Bi4Mg2CaSrCs4 (space group #40) / SevenNet-0 (machine-learned potential) (remark: doubtful: it relaxed to a cell whose proportions differ from the given one's by over 8%) / V/N 44.5 Å^3/atom
ZnSn2Cd2Se5 (space group #160), P = 4.5 GPa / PBEsol / density of states within about 0.2 eV of the Fermi energy 0.118 states/eV per atom
Ta5AlC2 (space group P-6m2) / PET-OMAD-S (machine-learned potential) / elastic stiffness c44 29.04 GPa / Hill-averaged Poisson ratio 0.390 / polycrystalline P-wave velocity 4.406 km/s / polycrystalline transverse sound velocity 1.870 km/s / Θ_D (elastic) 258.1 K
MoHf2Ge2 (space group #127) / HSE06 / calculated band gap 0.00 eV